amorphous InGaZnO4, O atom (bonded to 2 In, 1 Ga and 1 Zn; 3.45 Å from the defect) at an O vacancy (charge 0; the missing O was bonded to 1 In and 3 Zn; nearest metals In at 1.6 Å, Zn at 1.8 Å, Zn at 2.2 Å, Zn at 2.6 Å and In at 3.2 Å) by r2SCAN (remark: such values missed their lab check; a learned potential made the glass) => C_Q (e²qQ/h) of ¹⁷O -2.22 MHz, EFG tensor asymmetry 0.86